DFT results

CuHgInS3 (P1); DFT (r2SCAN); frequency of the highest optical mode at Γ in the computed cell: 322.2 cm^-1
Ti3ZnN (P63/mmc); DFT (PBEsol); c33: 316.8 GPa; c44: 63.95 GPa; Poisson's ratio (Voigt–Reuss–Hill average): 0.243; longitudinal wave velocity of the polycrystalline aggregate: 6.963 km s⁻¹; shear sound speed (polycrystalline): 4.055 km s⁻¹; ΘD (elastic): 564.6 K